DFT results

Within r²SCAN+rVV10, ZrO$_2$(100) [P4$_2$/nmc]/Ga$_2$O$_3$(01$\bar{1}$2) [R$\bar{3}$c], fit 3 is found to have a work of separation of 2.00 J/m², a shortest distance across of 1.88 Å and an interface dipole of -1.05 eV.
Bi$_2$Te$_2$S(0001) [R$\bar{3}$m]/KSmS$_2$(0001) [R$\bar{3}$m] was studied in r²SCAN+rVV10, where its work of separation equals 0.230 J/m², its shortest distance across equals 3.64 Å and its interface dipole equals 1.47 eV.
Within r²SCAN+rVV10, TaAs(001) [I4$_1$md]/As$_2$Se$_3$(010) [P2$_1$/c] (remark: this method failed a lab check: work of separation) is found to have a work of separation of 0.652 J/m².
the interface between a-Ta$_{0.9}$Al$_{0.1}$O$_{2.4}$ and 4H-SiC was studied in dielectric-dependent PBE0 (remark: a learned potential made the glass), where its calculated insulator gap equals 5.75 eV.